compound	case	method	remark	optical permittivity along a	optical permittivity along b	optical permittivity along c
rutile-phase TiO2 in which, per 16 formula units, W occupies 2 of the Ti sites and 1 Ti site is left empty	lowest arrangement found, stress-free, space group Fmmm, the ideal rutile cell's axes a ≤ b	PBEsol on r2SCAN+rVV10 geometries	this method missed its lab check	7.10	7.10	7.93
Ruddlesden-Popper Sr4Ti3O10 with 2 Ti replaced by Sn per 2 formula units	lowest arrangement found, stress-free, space group P21/c, the ideal Ruddlesden-Popper cell's axes a ≤ b	DFT-LDA	the same calculation in PBEsol on the r2SCAN+rVV10 structure missed its lab check; the Ruddlesden-Popper cell can't hold tilts that may lower it; functionals give different space groups	5.11	5.11	4.93